Computed values

Compound	Space group	Method	Remark	Result
LaNb6S8	P-3	r2SCAN+rVV10	-	formation enthalpy -1.38 eV per atom
B2CoNi2U	Cmmm, #65	r²SCAN	-	largest local moment 1.98 μB; net magnetization 0.68 T; absolute spin polarisation at the Fermi level 48 %; FM stabilisation energy against the most favourable competing order 31.1 meV per magnetic atom
CuHoS2	Pnma, #62	r²SCAN	4f moments left out	net magnetization 0.00 μB/atom
Cs2AuF	Cmcm	r2SCAN+rVV10	-	atomic volume 32.7 Å3/atom